Computed values

According to r2SCAN+SOC, a two-dimensional crystal of ReSSe has an E_f of -0.33 eV/atom.

According to GGA-PBEsol, PbCaGe2O6 [P4/mmm, No. 123] has an E_f of -1.87 eV/atom.

At the r2SCAN meta-GGA level, InRbSiO4 [P6_3, No. 173] (remark: doubtful: it includes the strain energy of another functional's geometry) shows an E_f of -2.39 eV/atom.

At the GGA-PBEsol level, TiZrCa2O6 [P4mm, No. 99] shows an E_f of -3.25 eV/atom.

According to SevenNet-0 (machine-learned potential), HfTiPb2O6 [P4mm, No. 99] has an E_f of -2.46 eV/atom.

According to r2SCAN meta-GGA, ScYO3 [R32, No. 155] has an E_f of -3.81 eV/atom.

At the PBE+U level, NiTlCaO4 [P2_12_12_1, No. 19] shows an E_f of -1.60 eV/atom.

According to GGA-PBE, Bi2TlIn [P3m1, No. 156] has an E_f of 0.11 eV/atom.